Formula; Symmetry; Case; expt.; Functional; Remark; Result
H2Cd2O2BrCl; P3m1, no. 156; Se(Br) defect, 1/4 substitution; -; GGA-PBEsol; -; "lattice constant a 3.665 Å; lattice constant c 10.59 Å; mean distance from the doped site to its 6 nearest neighbours 2.776 Å; change in volume per atom 0.073 %"
SiC; P3m1; N substituting for C (site 1 of 5), 1 in 20; -; GGA-PBE; doubtful: it includes the strain energy of another functional's geometry; substitution energy 0.01 eV
Pt2ZnAg; P4/mmm, no. 123; Mg(Ag) defect, 1/8 substitution; -; r²SCAN; -; density of states within about 0.4 eV of the Fermi level 0.354 states/eV per atom
(10-10)-oriented 2H-GaAs surface; -; 14.1 Å thick; GaAs (F-43m): surface energy 0.87 J/m² ((110) face, fracture energy, fracture experiments); GGA-PBE; -; surface energy 0.48 J/m²
Cs2NaAlCl6; Fm-3m, no. 225; Li(Na) defect, 1/4 substitution; -; GGA-PBEsol; -; "lattice constant a 10.15 Å; mean distance from the doped site to its 6 nearest neighbours 2.696 Å; change in volume per atom -1.597 %"
AuScSSe; P3m1, no. 156; -; -; rSCAN; doubtful: it includes the strain energy of another functional's geometry; formation energy -1.05 eV per atom
(100)-oriented eta2-AlCu surface; -; 10.9 Å thick; -; r²SCAN; doubtful: it includes the strain energy of another functional's geometry; surface energy 1.68 J/m²
CdSnAs2; R-3m, no. 166; Cd(i)⁰ defect, 28-atom supercell, elemental reference states; -; r²SCAN; -; formation energy 0.78 eV
matlockite-type BaFCl; P4/nmm; (100) surface, 4.3 Å film; -; GGA-PBEsol; -; ionization energy 7.26 eV
(11-20)-oriented PbCdSSe surface; R3m, no. 160; 6.2 Å thick; -; GGA-PBE; -; theoretical smallest direct gap 2.082 eV
TaNb3N4; Imm2; (100) surface, 5.9 Å film; -; GGA-PBEsol; -; work function 3.94 eV
TiSiO4; Cmmm, no. 65; -; -; GGA-PBEsol; -; highest zone-centre vibration of the computed cell 849.0 cm⁻¹